First-principles data

formula, space group, method, remark, result
ZnCsBS3, Ama2, HSE06 hybrid DFT, -, calculated direct band gap 3.74 eV
SrCN2, I4/mcm, HSEsol, -, calculated direct band gap 4.38 eV; density 3.92 g/cm3; signed distance to the hull of all other phases (positive above) 36 meV atom⁻¹
sodium trichloride, Pc, HSE06 hybrid DFT, -, calculated direct band gap 3.90 eV
HoAgSe2, R-3m, HSE06 hybrid DFT, 4f levels left out, calculated direct band gap 2.85 eV